PmPdSbO6 (P-31c) by r²SCAN -> distance to the next valence band 0.00 eV
Rb3FrI4 (#65) by r²SCAN+rVV10 -> distance to the next valence band 0.00 eV